formula  symmetry  case  functional  average screening contribution to the C 1s shift [eV]
LiBe$_3$AlC$_2$H$_2$  P6$_3$mc, No. 186  element: C  r2SCAN meta-GGA  -0.10